DFT results

Task: estimate the ωB97X-D3(BJ) result for gaseous SnMe2(SiH3) (name: dimethyl(silyl)tin).
Answer: Sn-C distance (center to ligand) 2.149 Å, Sn-Si distance 2.546 Å, C-Sn-C angle 107 degrees and C-Sn-Si angle 111 degrees

Q: What does ωB97X-D3(BJ) give for gaseous SnMe2(SiH3)⁺ (singlet, cation of: dimethyl(silyl)tin)?
A: The Sn-C distance (center to ligand) is 2.102 Å, the Sn-Si distance is 2.554 Å, the C-Sn-C angle is 114 degrees, the smallest C-Sn-Si angle is 123 degrees and the largest C-Sn-Si angle is 124 degrees.

Task: estimate the PBE0-D3(BJ) result for gaseous SnMe(NMe2)3.
Answer: Sn-C distance (centre to ligand) 2.135 Å, Sn-N distance (centre to ligand) 2.029 Å, intrinsic atomic orbital charge on the central Sn 1.41 e and Bader charge on the central Sn 2.02 e

Task: estimate the PBE0-D3(BJ) result for gaseous Sn(tBu)4.
Answer: Sn-C distance (centre to ligand) 2.216 Å, intrinsic atomic orbital charge on the central Sn 0.95 e and Bader charge on the central Sn 1.46 e

Task: estimate the ωB97X-D3(BJ) result for gaseous SnMe2Br⁻ (singlet, anion of: bromodimethyltin).
Answer: Sn-C distance (center to ligand) 2.212 Å, Sn-Br distance 2.671 Å, Br-Sn-C angle 93 degrees and C-Sn-C angle 93 degrees

Task: estimate the PBE0-D3(BJ) result for gaseous Sn(iBu)Cl3.
Answer: Sn-C distance (centre to ligand) 2.133 Å, Sn-Cl distance (centre to ligand) 2.316 Å, intrinsic atomic orbital charge on the central Sn 1.25 e and Bader charge on the central Sn 1.90 e

Task: estimate the ωB97X-D3(BJ) result for gaseous Sn(tBu)(NMe2)3 (name: (tert-butyl)tris(dimethylamido)tin).
Answer: Sn-C distance (center to ligand) 2.149 Å, Sn-N distance (center to ligand) 2.022 Å, C-Sn-N angle 113 degrees, smallest N-Sn-N angle 101 degrees and largest N-Sn-N angle 116 degrees

Task: estimate the PBE0-D3(BJ) result for gaseous SnMe3(SiMe3).
Answer: Sn-C distance (centre to ligand) 2.157 Å, Sn-Si distance (centre to ligand) 2.577 Å, intrinsic atomic orbital charge on the central Sn 0.87 e and Bader charge on the central Sn 1.21 e

Task: estimate the PBE0-D3(BJ) result for gaseous SnPhCl3.
Answer: Sn-C distance (centre to ligand) 2.105 Å, Sn-Cl distance (centre to ligand) 2.311 Å, intrinsic atomic orbital charge on the central Sn 1.27 e and Bader charge on the central Sn 1.94 e

Q: What does ωB97X-D3(BJ) give for gaseous Sn(tBu)⁺ (singlet, cation of: (tert-butyl)tin)?
A: The Sn-C distance (center to ligand) is 2.120 Å.

Task: estimate the ωB97X-D3(BJ) result for gaseous SnMe(OH)⁻ (doublet, anion of: hydroxo(methyl)tin).
Answer: Sn-C distance 2.244 Å, Sn-O distance 2.084 Å and C-Sn-O angle 92 degrees

Task: estimate the ωB97X-D3(BJ) result for gaseous SnMe3(NCO) (name: (isocyanato)trimethyltin).
Answer: Sn-C distance (center to ligand) 2.122 Å, Sn-N distance 2.042 Å, C-Sn-C angle 114 degrees, smallest C-Sn-N angle 104 degrees and largest C-Sn-N angle 105 degrees

Q: What does PBE0-D3(BJ) give for gaseous SnMe3I?
A: The Sn-C distance (centre to ligand) is 2.138 Å, the Sn-I distance (centre to ligand) is 2.715 Å, the intrinsic atomic orbital charge on the central Sn is 1.09 e and the Bader charge on the central Sn is 1.55 e.

Q: What does ωB97X-D3(BJ) give for the exit-channel complex of the gas-phase Sn(CH3)4 + AlH3 → SnH(CH3)3 + AlH2(CH3) ligand exchange (calculated as a singlet)?
A: The Sn-C distance (bond that the reaction breaks) is 3.56 Å, the Sn-C Mayer bond order (bond that the reaction breaks) is 0.03, the Al-H distance (bond that the reaction breaks) is 1.87 Å, the Al-H Mayer bond order (bond that the reaction breaks) is 0.28, the Sn-H distance (bond that the reaction forms) is 1.76 Å and the Sn-H Mayer bond order (bond that the reaction forms) is 0.65.

Task: estimate the ωB97X-D3(BJ) result for gaseous SnMeCl2 (name: dichloro(methyl)tin).
Answer: Sn-C distance 2.152 Å, Sn-Cl distance (center to ligand) 2.334 Å, C-Sn-Cl angle 106 degrees and Cl-Sn-Cl angle 105 degrees

Q: What does ωB97X-D3(BJ) give for gaseous Sn(CF3)⁺ (singlet, cation of: (trifluoromethyl)tin)?
A: The Sn-C distance is 2.235 Å.

Q: What does ωB97X-D3(BJ) give for gaseous SnEtCl2⁻ (singlet, anion of: dichloro(ethyl)tin)?
A: The Sn-C distance (center to ligand) is 2.204 Å, the Sn-Cl distance (center to ligand) is 2.484 Å, the C-Sn-Cl angle is 93 degrees and the Cl-Sn-Cl angle is 98 degrees.

Task: estimate the ωB97X-D3(BJ) result for gaseous SnMe2I2 (name: diiododimethyltin).
Answer: Sn-C distance (center to ligand) 2.119 Å, Sn-I distance (center to ligand) 2.643 Å, C-Sn-C angle 117 degrees, C-Sn-I angle 108 degrees and I-Sn-I angle 108 degrees

Task: estimate the ωB97X-D3(BJ) result for gaseous SnMeCl2⁻ (singlet, anion of: dichloro(methyl)tin).
Answer: Sn-C distance 2.195 Å, Sn-Cl distance (center to ligand) 2.484 Å, C-Sn-Cl angle 92 degrees and Cl-Sn-Cl angle 98 degrees

Task: estimate the ωB97X-D3(BJ) result for gaseous SnEt2⁻ (doublet, anion of: diethyltin).
Answer: Sn-C distance (center to ligand) 2.243 Å and C-Sn-C angle 93 degrees

Q: What does ωB97X-D3(BJ) give for gaseous SnMeI2⁺ (singlet, cation of: diiodo(methyl)tin)?
A: The Sn-C distance is 2.104 Å, the Sn-I distance (center to ligand) is 2.551 Å, the smallest C-Sn-I angle is 121 degrees, the largest C-Sn-I angle is 122 degrees and the I-Sn-I angle is 117 degrees.

Q: What does ωB97X-D3(BJ) give for gaseous Sn(tBu)(NMe2)⁺ (doublet, cation of: (tert-butyl)(dimethylamido)tin)?
A: The Sn-C distance (center to ligand) is 2.500 Å, the Sn-N distance is 1.974 Å and the C-Sn-N angle is 108 degrees.

Task: estimate the ωB97X-D3(BJ) result for gaseous SnMe⁺ (singlet, cation of: methyltin).
Answer: Sn-C distance 2.110 Å

Task: estimate the ωB97X-D3(BJ) result for gaseous Sn(CH2Ph)Cl3⁻ (doublet, anion of: (benzyl)trichlorotin).
Answer: Sn-C distance (center to ligand) 2.171 Å, shortest Sn-Cl distance (center to ligand) 2.403 Å, longest Sn-Cl distance (center to ligand) 2.523 Å, smallest C-Sn-Cl angle 95 degrees, largest C-Sn-Cl angle 98 degrees and smallest Cl-Sn-Cl angle 100 degrees